## Ca2InN (space group P21/m, monoclinic)
optB86b-vdW results
electronic DOS in a window of about ±0.4 eV centered on the Fermi energy: 0.279 states/eV per atom